Simulation summary

1. PdNiGe2 [P21/m, No. 11], (0 1 0) slab, t_film = 5.3 Å: DFT-PBE average nearest-neighbor distance 2.372 Å, slab thickness between the outermost nuclei 3.471 Å, shortest interatomic distance 2.307 Å
2. AuBiTe4 [P2/m, No. 10], (1 0 0) slab, t_film = 11.7 Å: DFT-PBEsol average nearest-neighbor distance 2.788 Å, slab thickness between the outermost nuclei 9.493 Å, shortest interatomic distance 2.689 Å
3. MoFe2B4 [Immm, No. 71], (0 0 1) slab, t_film = 12.5 Å: DFT-PBEsol average nearest-neighbor distance 1.938 Å, slab thickness between the outermost nuclei 10.82 Å, shortest interatomic distance 1.779 Å
4. Li2PdO2 [Immm], (010) surface, 7.6 Å film: DFT-PBE average nearest-neighbor distance 1.941 Å, slab thickness between the outermost nuclei 5.683 Å, shortest interatomic distance 1.895 Å
5. ZrPtSi2 [Pmn21, No. 31], (1 0 0) slab, t_film = 4.1 Å: DFT-PBEsol average nearest-neighbor distance 2.498 Å, slab thickness between the outermost nuclei 2.285 Å, shortest interatomic distance 2.415 Å
6. RuCoNi [P21/m, No. 11], (0 1 0) slab, t_film = 3.8 Å: DFT-PBEsol average nearest-neighbor distance 2.360 Å, slab thickness between the outermost nuclei 2.385 Å, shortest interatomic distance 2.295 Å
7. AgZn3 [P-6m2, No. 187], (11-20) slab, t_film = 4.3 Å: DFT-PBE average nearest-neighbor distance 2.620 Å, slab thickness between the outermost nuclei 2.877 Å, shortest interatomic distance 2.585 Å
8. ordered MnS0.5Se0.5 [P3m1, No. 156], (11-20) slab, t_film = 6.0 Å: DFT-PBEsol (remark: not the ground state) average nearest-neighbor distance 2.333 Å, slab thickness between the outermost nuclei 4.187 Å, shortest interatomic distance 2.256 Å
9. ordered W0.5Mo0.5N [P3m1, No. 156], (11-20) slab, t_film = 5.9 Å: DFT-PBE average nearest-neighbor distance 1.969 Å, slab thickness between the outermost nuclei 4.710 Å, shortest interatomic distance 1.930 Å
10. ordered In0.6Ga0.4P0.4As0.6 [R3m, No. 160], (11-20) slab, t_film = 4.1 Å: DFT-r2SCAN average nearest-neighbor distance 2.438 Å, slab thickness between the outermost nuclei 2.886 Å, shortest interatomic distance 2.319 Å
11. Mn3Sn [P63/mmc, No. 194], (0001) slab, t_film = 8.5 Å: DFT-PBEsol average nearest-neighbor distance 2.518 Å, slab thickness between the outermost nuclei 6.916 Å, shortest interatomic distance 2.424 Å
12. AlBNP [P3m1, No. 156], (11-20) slab, t_film = 7.9 Å: DFT-PBE average nearest-neighbor distance 1.714 Å, slab thickness between the outermost nuclei 6.846 Å, shortest interatomic distance 1.414 Å